[r2SCAN] HfVN [P4/nmm]: imaginary part of the interband dielectric function at 0.5 eV = 45, imaginary part of the interband dielectric function at 0.75 eV = 27, imaginary part of the interband dielectric function at 1 eV = 23, imaginary part of the interband dielectric function at 1.25 eV = 18, imaginary part of the interband dielectric function at 1.5 eV = 13, imaginary part of the interband dielectric function at 2 eV = 13
[r2SCAN] HfRh6Zn5 [Cmmm]: imaginary part of the interband dielectric function at 3 eV = 14, imaginary part of the interband dielectric function at 5 eV = 8.5
[r2SCAN] Sc4BBr3Cl2 [C2/m, no. 12]: imaginary part of the interband dielectric function at 3 eV = 2.6, imaginary part of the interband dielectric function at 5 eV = 2.4
[r2SCAN] Rh2PdZn4 [I4/mmm, no. 139]: imaginary part of the interband dielectric function at 3 eV = 12, imaginary part of the interband dielectric function at 5 eV = 5.7
[r2SCAN] CaAg2SnSe4 [Imma]: imaginary part of the interband dielectric function at 3 eV = 6.0, imaginary part of the interband dielectric function at 5 eV = 7.3
[r2SCAN] Zr6Ru5Al7 [P63/mcm, no. 193]: imaginary part of the interband dielectric function at 0.5 eV = 77, imaginary part of the interband dielectric function at 0.75 eV = 55, imaginary part of the interband dielectric function at 1 eV = 39, imaginary part of the interband dielectric function at 1.25 eV = 37, imaginary part of the interband dielectric function at 1.5 eV = 32, imaginary part of the interband dielectric function at 2 eV = 23
[r2SCAN] RbCoH3 [P63/mmc, no. 194]: imaginary part of the interband dielectric function at 3 eV = 0.59, imaginary part of the interband dielectric function at 5 eV = 0.92
[r2SCAN] Mg3PtAg2 [P4/mmm, no. 123]: imaginary part of the interband dielectric function at 3 eV = 5.1, imaginary part of the interband dielectric function at 5 eV = 3.7
[r2SCAN] La2AgGa7 [P-4m2, no. 115]: imaginary part of the interband dielectric function at 0.5 eV = 89, imaginary part of the interband dielectric function at 0.75 eV = 63, imaginary part of the interband dielectric function at 1 eV = 47, imaginary part of the interband dielectric function at 1.25 eV = 42, imaginary part of the interband dielectric function at 1.5 eV = 34, imaginary part of the interband dielectric function at 2 eV = 29
[r2SCAN] Sc3Ni3In [Cmcm, no. 63]: imaginary part of the interband dielectric function at 3 eV = 12, imaginary part of the interband dielectric function at 5 eV = 6.9
[r2SCAN] CaPt5 [P6/mmm, no. 191]: imaginary part of the interband dielectric function at 3 eV = 11, imaginary part of the interband dielectric function at 5 eV = 5.5
[r2SCAN] CaC2-type ytterbium dicarbide: imaginary part of the interband dielectric function at 0.5 eV = 17, imaginary part of the interband dielectric function at 0.75 eV = 15, imaginary part of the interband dielectric function at 1 eV = 17, imaginary part of the interband dielectric function at 1.25 eV = 16, imaginary part of the interband dielectric function at 1.5 eV = 8.9, imaginary part of the interband dielectric function at 2 eV = 4.4
[r2SCAN] Zr3RhGa3Ge2 [P-62m, no. 189]: imaginary part of the interband dielectric function at 0.5 eV = 52, imaginary part of the interband dielectric function at 0.75 eV = 40, imaginary part of the interband dielectric function at 1 eV = 29, imaginary part of the interband dielectric function at 1.25 eV = 24, imaginary part of the interband dielectric function at 1.5 eV = 23, imaginary part of the interband dielectric function at 2 eV = 22
[r2SCAN] UPSe [P4/nmm, no. 129]: imaginary part of the interband dielectric function at 0.5 eV = 25, imaginary part of the interband dielectric function at 0.75 eV = 19, imaginary part of the interband dielectric function at 1 eV = 23, imaginary part of the interband dielectric function at 1.25 eV = 15, imaginary part of the interband dielectric function at 1.5 eV = 12, imaginary part of the interband dielectric function at 2 eV = 6.1
[r2SCAN] ordered Ti2Te2.5S0.5 [C2/m, no. 12]: imaginary part of the interband dielectric function at 3 eV = 13, imaginary part of the interband dielectric function at 5 eV = 6.7
[r2SCAN] ScMg3 [Fm-3m, no. 225]: imaginary part of the interband dielectric function at 3 eV = 9.5, imaginary part of the interband dielectric function at 5 eV = 3.8
[r2SCAN+rVV10] SrRhPdBi2 [P21/m, no. 11]: imaginary part of the interband dielectric function at 3 eV = 7.8, imaginary part of the interband dielectric function at 5 eV = 7.7
[r2SCAN+rVV10] Ba2TiSeS3 [Immm, no. 71]: imaginary part of the interband dielectric function at 3 eV = 4.2, imaginary part of the interband dielectric function at 5 eV = 6.6
[r2SCAN] Ba2LaRh [R3m]: imaginary part of the interband dielectric function at 3 eV = 9.1, imaginary part of the interband dielectric function at 5 eV = 2.9
[r2SCAN] Hf2RhAu6 [C2/m, no. 12]: imaginary part of the interband dielectric function at 0.5 eV = 40, imaginary part of the interband dielectric function at 0.75 eV = 31, imaginary part of the interband dielectric function at 1 eV = 26, imaginary part of the interband dielectric function at 1.25 eV = 24, imaginary part of the interband dielectric function at 1.5 eV = 22, imaginary part of the interband dielectric function at 2 eV = 22
[r2SCAN] ordered Ta0.5Nb0.5Ge2 [C2/m, no. 12]: imaginary part of the interband dielectric function at 0.5 eV = 12, imaginary part of the interband dielectric function at 0.75 eV = 17, imaginary part of the interband dielectric function at 1 eV = 21, imaginary part of the interband dielectric function at 1.25 eV = 30, imaginary part of the interband dielectric function at 1.5 eV = 34, imaginary part of the interband dielectric function at 2 eV = 23
[r2SCAN+rVV10] AuSnSe2 [R-3m]: imaginary part of the interband dielectric function at 0.5 eV = 0.00, imaginary part of the interband dielectric function at 0.75 eV = 0.00, imaginary part of the interband dielectric function at 1 eV = 0.00, imaginary part of the interband dielectric function at 1.25 eV = 0.13, imaginary part of the interband dielectric function at 1.5 eV = 0.63, imaginary part of the interband dielectric function at 2 eV = 5.7
[r2SCAN] SrPdGa3 [Cmcm, no. 63]: imaginary part of the interband dielectric function at 0.5 eV = 65, imaginary part of the interband dielectric function at 0.75 eV = 55, imaginary part of the interband dielectric function at 1 eV = 40, imaginary part of the interband dielectric function at 1.25 eV = 31, imaginary part of the interband dielectric function at 1.5 eV = 28, imaginary part of the interband dielectric function at 2 eV = 20
[r2SCAN] ZrZnSi [P-6m2, no. 187]: imaginary part of the interband dielectric function at 3 eV = 19, imaginary part of the interband dielectric function at 5 eV = 14